polar orthorhombic (Pca21) HfO2 with Ce on 6.25% of the cation sites, Hf30Ce2O64 SQS (one configuration), (111) film strained biaxially by +2%, collective polarization reversal, anions crossing the cation planes, Pbcm-mediated; r²SCAN+rVV10 (remark: this method missed its lab check; real films switch at far lower fields); intrinsic coercive field from the path's steepest slope (forward): 17.3 MV/cm; intrinsic coercive field from the path's steepest slope (backward): 17.6 MV/cm
wurtzite AlN with In on 8.33% of the cation sites, with the dopants confined to every second basal plane, stress-free, Al44In4N48 cell, uniform polarization reversal through the layered hexagonal structure; r2SCAN (remark: the same calculation in r2SCAN+rVV10 missed its lab check; real films switch at far lower fields); intrinsic coercive field from the path's steepest slope (forward): 35.9 MV/cm; intrinsic coercive field from the path's steepest slope (backward): 36.0 MV/cm